First-principles data

| crystal | case | theory | remark | result |
|---|---|---|---|---|
| (101) facet of SiO2 in the α-cristobalite phase capped with 4.9 NH2 per nm² | surface N atom (bonded to H and Si, and to Si of the adsorbate; donating an H bond to N; level with the adsorbate-free surface's top heavy atom) beside the adsorbed product of the step N-H* + Si2Cl6 → N-Si(SiCl3)Cl2* + HCl (SiCl3 = trichlorosilyl), coverage 0.61 per nm² | r2SCAN ΔSCF on r2SCAN+rVV10 geometries | its lab check passed, but had no case like this; one of several forms of this termination; the surface is metastable, as it has a lower form; the product may have lower forms | EB(N 1s) (adsorbate-free surface E_vac = 0, calibrated to one experimental line) 402.69 eV |
| hydroxylated α-Al2O3(0001), with 5.1 terminal OH and 5.1 bridging OH per nm² | etch step *Al + *OH + HI(g) → *Al-I + H2O(g) (HI turning OH into H2O), 1.37 nm² cell | r2SCAN+rVV10 | the saddle covers only a later part of the step; the saddle may be that of another motion; charges from the smooth valence density | AIM atomic charge of the reacting Al at the TS geometry 2.48 e; AIM atomic charge of the reacting O at the TS geometry -1.43 e; AIM atomic charge of the reacting I at the TS geometry -0.64 e; AIM atomic charge of the reacting H at the TS geometry 0.64 e |